HSE06 predicts that ordered InAs<sub>0.25</sub>Sb<sub>0.75</sub> (No. 215) has a computed band-gap energy of 0.2 eV.
GFN1-xTB (tight binding) predicts that ordered Si<sub>0.5</sub>Ge<sub>0.5</sub> (No. 44) (-1.6% axial strain in the [100] direction) has a ΔE vs. the undeformed cell of 2.044 meV/atom and a uniaxial normal stress (compression negative) of -1.787 GPa.